DFT results

| Crystal | Symmetry | Case | Method | Remark | Magnetic moment per atom [μB per atom] | experiment |
|---|---|---|---|---|---|---|
| Cr$_{3}$Fe$_{3}$Ge$_{2}$ | P$\bar{6}$m2 | - | r2SCAN meta-GGA | - | 0.9 | - |
| CuMnSb | I$\bar{4}$m2 | uniaxial [001] strain of -1% | DFT (PBE) | - | 0.0 | - |
| Hf$_{3}$V$_{4}$Fe$_{3}$Si$_{6}$ | P$\bar{6}$2m | - | DFT (PBE) | - | 0.4 | - |
| CoCu$_{2}$Al | R3m | - | DFT-LDA | - | 0.2 | - |
| BaCaRu$_{2}$O$_{6}$ | P4/mmm | external pressure of 10 GPa | DFT (PBEsol) | - | 0.3 | - |
| RuTiO$_{4}$ | Cmmm | - | DFT (PBEsol) | - | 0.2 | - |
| MnPS$_{3}$ | - | 2D sheet, biaxial in-plane strain ε = +1.5% | DFT (PBE) | - | 1.0 | - |
| VPtSSe$_{3}$ | P3m1 | - | DFT (PBE) | - | 0.2 | - |
| NiAg | R$\bar{3}$m | - | r2SCAN meta-GGA | - | 0.2 | - |
| sidorenkite (Na$_{3}$MnCPO$_{7}$) | - | uniaxial [010] strain of +1.6% | DFT (PBEsol) | - | 0.4 | - |
| MnP$_{2}$O$_{7}$ | P6$_{3}$/m | opposite spins on successive (0001) layers | PBE+U | - | 0.0 | - |
| Cr$_{2}$OSI$_{2}$ | Pmm2 | - | r2SCAN meta-GGA | - | 1.0 | - |
| ZrMoCoSi$_{2}$ | I$\bar{4}$m2 | - | LAK | - | 0.5 | - |
| H$_{2}$MnO$_{2}$ | - | 2D sheet, biaxial in-plane strain ε = -1% | PW91 | - | 1.0 | - |
| FePtNi2 | Pmma | - | r2SCAN+rVV10 | - | 1.3 | - |
| K2MnNiF8 | P21/c | - | PBE+U | - | 0.4 | - |
| Sr$_{2}$TiRuO$_{6}$ | I4/m | -0.8% (001) biaxial strain | DFT (PBEsol) | doubtful: the run may have ended in a false, metastable or unconverged electronic or spin state | 0.0 | - |
| LuNi$_{5}$ | P6/mmm | - | DFT (PBEsol) | - | 0.2 | - |
| CoPtCu | I4mm | - | r2SCAN meta-GGA | - | 0.8 | - |
| La$_{2}$FeAlO$_{6}$ | R$\bar{3}$ | - | rSCAN | doubtful: the run may have ended in a false, metastable or unconverged electronic or spin state | 0.2 | - |
| Fe$_{4}$Ta$_{2}$O$_{9}$ | P$\bar{3}$c1 | -0.75% (0001) biaxial strain | DFT (PBE) | - | 1.1 | - |
| VPtS$_{2}$Se$_{2}$ | C2/m | uniaxial [001] strain of +2% | r2SCAN+rVV10 | - | 0.2 | - |
| CaMnAsBi | I4/mmm | +3% biaxial strain in the (001) plane | DFT-LDA | - | 0.0 | - |
| MnFe2Ni3 | P2/m | - | r2SCAN meta-GGA | - | 1.8 | - |
| KFeF$_{3}$ | Pm$\bar{3}$m | - | DFT-LDA | not the ground state | 0.0 | - |
| RbNa2NiF5 | P4/mbm | - | PBE+U | - | 0.2 | - |
| TaTi$_{2}$VO$_{8}$ | Cm | - | r2SCAN+rVV10 | - | 0.2 | - |
| H$_{12}$CuSnN$_{2}$O$_{6}$ | P$\bar{1}$ | +1.5% (100) biaxial strain | PBEsol+D3 | - | 0.0 | - |
| Ni$_{3}$Cu | Cmmm | - | BLYP | - | 0.4 | - |
| MoCl3 | - | sheet, +3.6% biaxial strain in its plane | DFT (PBE) | - | 0.0 | - |
| Co2FeAl | Fm-3m | +1.5% uniaxial strain along [001], other dimensions held | vdW-DF-cx | - | 1.2 | unstrained Co2FeAl (L2_1, Fm-3m): saturation moment per atom = 1.23 μB |
| Ni$_{4}$Pd | Immm | - | DFT (PBE) | - | 0.6 | - |